{"formula": "CuPd(110)/Ga2O3(010) (β-gallia structure) stack", "xc": "r2SCAN+rVV10 with HSE06 band edges", "Schottky barrier height for electrons [eV]": 1.49}
{"formula": "IrTi/a-Al2O3 interface", "xc": "r2SCAN with HSE06 band edges", "remark": "a learned potential made the glass; doubtful", "Schottky barrier height for holes [eV]": 4.347}